First-principles data

Calculations on an extra Cu atom in amorphous Ti42Si8N50 (relaxed from the largest voids, mean over sites) with RPBE on r2SCAN geometries (remark: the same calculation in r2SCAN missed its lab check; a learned potential made the glass; single hops understate the barrier to diffusion) yield a min E_m (single hop) of 1.00 eV and an insertion energy at the transition state of the easiest hop, with respect to bulk Cu of 1.82 eV.